1. 9R-BaGeO$_3$: DFT (r2SCAN) D$_{calc}$ 6.56 g/cm^3, E$_{hull}$ (compound itself excluded from the hull) 92 meV per atom, cohesive energy (E$_{coh}$) 5.30 eV per atom [observed: BaGeO3 (hexagonal): density = 4.73 g/cm³]
2. Ni$_2$SiO$_4$ [#65]: r2SCAN+U D$_{calc}$ 5.10 g/cm^3, E$_{hull}$ (compound itself excluded from the hull) 86 meV per atom [observed: Ni2SiO4 (olivine, Pnma): density = 4.921 g/cm³ (X-ray cell)]
3. NiFe3S6 [Cm]: DFT (r2SCAN) D$_{calc}$ 3.94 g/cm^3, E$_{hull}$ (compound itself excluded from the hull) 119 meV per atom, cohesive energy (E$_{coh}$) 4.05 eV per atom, electronic density of states at the Fermi level N(E$_F$) 0.31 per eV per atom
4. VKrF$_4$ [#127]: r2SCAN+rVV10 D$_{calc}$ 3.36 g/cm^3, cohesive energy (E$_{coh}$) 4.03 eV per atom
5. SrTe [P63/mmc]: DFT-PBE D$_{calc}$ 4.68 g/cm^3, cohesive energy (E$_{coh}$) 3.74 eV per atom [observed: SrTe (Fm-3m): cohesive energy = 165 kcal/mol; SrTe (rock-salt, Fm-3m): density = 4.83 g/cm³]
6. Cs$_2$HgPdF$_6$ [#139], without spin polarization: DFT (r2SCAN) D$_{calc}$ 5.89 g/cm^3, cohesive energy (E$_{coh}$) 3.28 eV per atom
7. H$_3$P$_2$OBr$_3$ [#8]: r2SCAN+D3 D$_{calc}$ 2.85 g/cm^3
8. LiScSiO4 [Pnma]: DFT (r2SCAN) D$_{calc}$ 3.20 g/cm^3, E$_{hull}$ (compound itself excluded from the hull) -14 meV per atom, cohesive energy (E$_{coh}$) 6.32 eV per atom
9. RhSn [#221]: DFT (r2SCAN) D$_{calc}$ 10.86 g/cm^3, E$_{hull}$ (compound itself excluded from the hull) 189 meV per atom, cohesive energy (E$_{coh}$) 4.65 eV per atom, electronic density of states at the Fermi level N(E$_F$) 0.71 per eV per atom
10. Mn$_3$Br$_8$ [#12]: r2SCAN+rVV10 D$_{calc}$ 4.49 g/cm^3, E$_{hull}$ (compound itself excluded from the hull) 21 meV per atom, cohesive energy (E$_{coh}$) 3.02 eV per atom, electronic density of states at the Fermi level N(E$_F$) 0.36 per eV per atom
11. NaAlS$_2$ [#164]: DFT (r2SCAN) D$_{calc}$ 2.64 g/cm^3, E$_{hull}$ (compound itself excluded from the hull) 48 meV per atom, cohesive energy (E$_{coh}$) 4.02 eV per atom
12. CuRhTeSe$_3$ [#4]: DFT (r2SCAN) D$_{calc}$ 7.32 g/cm^3, E$_{hull}$ (compound itself excluded from the hull) 14 meV per atom, cohesive energy (E$_{coh}$) 3.52 eV per atom, electronic density of states at the Fermi level N(E$_F$) 0.26 per eV per atom